At the HSE03 level, HfMoSi₂C₄ (P3m1) (+2% biaxial strain in the (0001) plane) (remark: doubtful: the average over energy may be far from the value at the Fermi level itself, and can even change the other way) shows a D(E) averaged from about 0.2 eV below to about 0.2 eV above EF of 0.275 states/eV per atom.